{"compound": "3-layer stack of α-In2Se3-type Ga2Se3 (fourfold side up) in AcBbA BaCcB CbAaC stacking", "system": "sites lettered from the bottom, anions in capitals", "method": "DFT (LDA)", "remark": "not checked against measurements; rough, as the gap is nearly or fully closed", "potential step ΔV (upper minus lower vacuum) [mV]": 2180.0, "OOP 2D polarization (positive when pointing up) [pC/m]": 19.302}
{"compound": "AbC BcA-stacked SnSSe/PtSe₂ heterobilayer with SnSSe on top, ordered Se-Sn-S from the bottom", "system": "sites lettered from the bottom, anions in capitals, strained to a common lattice", "method": "rev-vdW-DF2", "remark": "not checked against measurements", "potential step ΔV (upper minus lower vacuum) [mV]": -303.5, "rigid-layer shear mode frequency [1/cm]": 17.9, "layer-breathing mode (LBM) frequency for rigid layers [1/cm]": 30.0}
{"compound": "AP-stacked heterobilayer of GaSe-structured AlSe over PtSe₂ with the AbC BaaB stacking sequence", "system": "sites lettered from the bottom, anions in capitals, strained to a common lattice", "method": "HSE06-D3(BJ) on r2SCAN+rVV10 geometries", "remark": "not checked against measurements", "potential step ΔV (upper minus lower vacuum) [mV]": 114.4}
{"compound": "bilayer of GaSe-type Ga2SeTe (Te-Ga-Ga-Se from the bottom) on SnSe2 in AbC CbbC stacking", "system": "sites lettered from the bottom, anions in capitals, strained to a common lattice", "method": "rev-vdW-DF2", "remark": "not checked against measurements; rough, as the gap is nearly or fully closed", "potential step ΔV (upper minus lower vacuum) [mV]": 140.6}